formula	symmetry	system	theory	remark	highest-frequency Γ mode without LO–TO splitting [cm^-1]
Ba2AgCu	R3m	-3% biaxial strain in the (11-20) plane	MACE-MPA-0 (machine-learned potential)	without LO-TO splitting	134